Calculated properties

When ThAlGa3BaN6 (P1, triclinic) is calculated with DFT (r2SCAN), the magnetic moment per atom is 0.00 Bohr magnetons per atom.
We ran DFT (r2SCAN) on ZnMnGa4S8 (P-4) and found that its density is 3.63 g/cm³, its energy relative to the most stable decomposition products is 1 meV per atom and its cohesion energy is 3.72 eV/atom.